compound  space group  case  method  V/N [Å3/atom]
WMo  Cmmm, orthorhombic  -2% biaxial strain in the (100) plane  PET-OMat-S (machine-learned potential)  15.6